First-principles data

## Cu4Be (C2/m, monoclinic)
r²SCAN results
net magnetic moment μ: 0.00 μB per atom

## CaLa2SnO6 (R-3, rhombohedral)
r²SCAN results
net magnetic moment μ: 0.00 μB per atom

## GaI3 (Cmc21, orthorhombic)
r²SCAN results
net magnetic moment μ: 0.00 μB per atom

## orthorhombic LaYO3 (Pnma, orthorhombic)
r²SCAN+rVV10 results
net magnetic moment μ: 0.00 μB per atom

## Hf3SnN2 (P63/mmc)
r²SCAN results
net magnetic moment μ: 0.00 μB per atom

## K2SnMo2O8 (P1, triclinic)
HSE results
net magnetic moment μ: 0.00 μB per atom

## HgZn2BeTe4 (P-42m, tetragonal)
r²SCAN results
net magnetic moment μ: 0.00 μB per atom

## Ti5Ta2Si2N10 (R-3m, rhombohedral)
r²SCAN results
remark: the magnetic order is undecided
net magnetic moment μ: 0.02 μB per atom